DFT results

We ran VASP (PBE, k-mesh) on the neutral OV center in 3C-SiC with three Ge cap atoms under (−2, −2, +1.2)% strain and found that its ZPL energy is 1.236 eV, its HR factor S is 1.70 and its 1/Γ_rad is 47.0 ns.

When NV⁻ in 3C-SiC at (+1.45, +1.45, −1.1)% strain is calculated with VASP (PBE, k-mesh), the ZPL energy is 0.7769 eV, the HR factor S is 0.932 and the 1/Γ_rad is 161 ns.